Calculated properties

crystal	symmetry	case	theory	remark	result
reaction Ta((CH3)3CN)(N(CH3)2)2(NH)* → Ta((CH3)3CN)(N(CH3)2)2* + NH* on N-terminated ε-TaN(10-11)	-	-	harmonic transition-state theory on r2SCAN+rVV10//rev-vdW-DF2	the same calculation in rev-vdW-DF2 missed its lab check on barriers	log10 of the forward rate constant in s⁻¹ at 200 °C 4.3; log10 of the forward rate constant in s⁻¹ at 300 °C 5.6; log10 of the forward rate constant in s⁻¹ at 400 °C 6.5; log₁₀(k_−1/s⁻¹), reverse step, per site with θ = 1 for each reacting adsorbate, T = 300 °C -4.8
amorphous Al2O3 bearing 7.2 OH groups per square nanometer	-	C atom (bonded to 2 H, O and C) of intact adsorbed SiMe3(OEt), at a coverage of 0.90/nm²	r2SCAN+rVV10	one small patch, and a learned potential made the glass; the surface is metastable, as it has a lower form	length of the C–H bond 1.09 Å; length of the C–O bond 1.46 Å; interatomic distance between bonded C atoms 1.51 Å; z − z(top heavy atom of the adsorbate-free surface) 0.4 Å
HfO2 with an amorphous structure	-	reaction Hf-O + H2 → Hf-H + H-O of one molecule with one Hf-O bond, attack at the Hf of one HfO6 unit, 1.91 Å bond picked for low final-state energy, leaving O shared by 2 Hf with a bridging angle of 140°	transition-state theory on r2SCAN+rVV10	not checked against measurements; a learned potential made the glass; other bonds change too; may be several orders of magnitude too high; the search is unsure in glasses with a metal; includes the molecule's move from another atom, where it may react more easily; the attacked bond doesn't fully break; no tunnelling or back reaction	log₁₀ k (k in s⁻¹, from the reactant complex, 25 °C) -0.5
aqueous cleavage of the Ga-O bond of Ga(OH)2(H2O)-OSi(OH)3 (a cluster model of a silicate of Ga) by acid hydrolysis with H3O⁺	-	3 extra explicit H2O, [etchant] = 1 M, hydrolysis pathway	LC-ωPBE-D3(BJ)/SMD//B3LYP-D4	this method missed its lab check; includes the metal's uptake of water; the metal may hold too few waters; forms with a further bridge, which can be much lower, were left out	relative Gibbs energy of the pre-reactive complex (25 °C, separated reactants as zero) -6.1 kJ mol⁻¹; Gibbs energy of activation Δ‡G from separated reactants (gallium–oxygen bond cleavage, T = 25 °C) 27.2 kJ mol⁻¹; Gibbs free energy of the product complex relative to the separated reactants at 25 °C 13.3 kJ mol⁻¹
the reaction Ir(MeCp)(chd)(g) → Ir(s) + chd(g) + 17/18 cyclo[C(CH2)CHCHCHCH](g) + 1/3 CH4(g)	-	chd: 1,3-cyclohexadiene	rev-vdW-DF2	this method missed its lab check, putting depositions too far uphill	electronic reaction energy ΔE_r 0.38 eV; free energy change of the reaction at 200 °C, 1 bar of each gas -0.77 eV; free energy change of the reaction at 300 °C, 1 bar of each gas -0.99 eV; free energy change of the reaction at 400 °C, 1 bar of each gas -1.21 eV
amorphous multicomponent oxide with In, Ga and Zn cations in a mole ratio of 1:3:6	-	In atom (neighbours O at 2.01, 2.12, 2.17, 2.40 and 2.51 Å; nearest metal Zn at 3.13 Å; 2.28 Å from the defect) at an O vacancy (charge +2; the missing O was bonded to 1 In and 2 Zn; nearest metals In at 2.3 Å, Zn at 2.6 Å, Zn at 2.9 Å, Zn at 2.9 Å and Zn at 3.1 Å)	HSE06 on r2SCAN geometries	such values missed their lab check, which had only other elements; a learned potential made the glass; the sign means little, as η is near 1	¹¹⁵In quadrupolar coupling constant C_Q 303 MHz; EFG asymmetry parameter η 0.89
h-BN	-	Pt interstitial	DD-RSH-CAM	a lower state may be missing; this method missed its lab check on levels	PL FWHM (300 K, electron capture, initial charge +1) 0.57 eV
RuI⁻ formation by electron attachment to gas-phase RuOI with loss of a neutral oxygen atom	-	-	B2GP-PLYP-D3(BJ)//ωB97X-D3(BJ)	not checked against measurements; a ground state's spin is unsure	thermochemical threshold at 0 K 3.36 eV
the gas-phase dissociative ionization e⁻ + HfClBr3 → HfBr3 + Cl⁺ + 2 e⁻	-	-	B2GP-PLYP-D3(BJ)//ωB97X-D3(BJ)	not checked against measurements	thermochemical threshold at 0 K 18.15 eV
N on O's site in amorphous In-Ga-Zn oxide (In:Ga:Zn = 1:1:2)	-	-	HSE06 hybrid DFT	a learned potential made the glass; not checked against measurements, and a related check on crystals missed; a single hole may be bound too weakly	standard deviation over sites of the effective correlation energy U 0.44 eV
atomic F adsorbed on Ru/Si-terminated CsCl-type RuSi(110)	-	-	r2SCAN+rVV10//rev-vdW-DF2	the same calculation in rev-vdW-DF2 missed its lab check	energy of adsorption (negative = exothermic) -4.51 eV; formation energy (reference species: HF(g), H2(g)) -0.84 eV
beta-Si3N4	P63/m, no. 176	N interstitial, net spin moment: 1 μB for charge 0, 0 μB for charge -1, metastable defect configuration for charge 0	DD-r2SCAN	such values missed their lab check	vertical transition energy for radiative electron capture, initial charge state 0 2.79 eV; vertical defect-to-conduction-band transition energy, initial charge -1 6.08 eV; E_em^vert (h⁺ capture, initial q = -1) 0.87 eV; vertical excitation energy from the VBM to the defect level, initial charge state 0 4.16 eV
Ti2CN	I41/amd	Al migration by the interstitial mechanism, an ordered alloy	r2SCAN meta-GGA	not checked against measurements	diffusion barrier along [100] 1.33 eV; migration barrier in all three dimensions 2.22 eV; transition-state solution energy of Al, highest saddle, vs. elemental bulk Al 8.85 eV
gaseous Zn(OSiMe3)	-	name: (trimethylsiloxo)zinc	ωB97M-V//ωB97X-D3(BJ)	-	energy change on relaxation and rearrangement of the cation after vertical ionization -2.54 eV; energy change of the anion on relaxation from the neutral geometry -0.25 eV
NH2/H-terminated AlN(10-10) (one NH2 on each surface Al, one H on each surface N)	-	band of the rock of CH3 bonded to N (mixed with the Hf-N stretch of N bonded to two C and Hf; the 3rd highest in wavenumber of 3 such; one mode per cell) at the reacting site after the step N-H* + Hf(NMe2)4 → N-Hf(NMe2)3* + HNMe2, 0.9 nm² supercell	DFT (PBEsol)	not checked against measurements; the product may have lower forms	out-of-plane IR intensity per cell 3.5 km/mol
Rh_6 on the (101) surface of α-cristobalite SiO2 bearing 4.9 F atoms per nm²	-	minimum-energy piled-up or vertical arrangement	r2SCAN+rVV10	-	smallest Rh-Rh separation within the cluster 2.43 Å; shortest distance to a surface O atom 2.16 Å; q_B(cluster) 0.27 e; Σm_Hirshfeld over the cluster atoms (spin only) 7.9 μB; binding energy of the cluster to the surface, relative to the free cluster in the same frozen geometry (positive if bound) 1.60 eV